Computed values

Q: What does HSE06 ΔSCF on r2SCAN geometries give for a Ga atom (neighbours O at 1.86, 1.91, 1.96 and 2.01 Å; H at 1.71 Å; nearest metal Ga at 3.01 Å; 1.71 Å from the defect) at an O vacancy holding one H (charge +1; as H on metal; the missing O was bonded to 2 In and 2 Ga; nearest metals Ga at 1.8 Å, In at 2.1 Å, Ga at 2.3 Å, In at 2.5 Å and In at 3.6 Å) in InGaZnO4 quenched into the amorphous state at 270 K ps⁻¹ (remark: not checked against measurements; a learned potential made the glass; without the cell's charged background, about 0.2 eV higher per unit of positive charge)?
A: The Ga 2p BE shift vs. mean Ga BE of the defect-free film is 0.34 eV.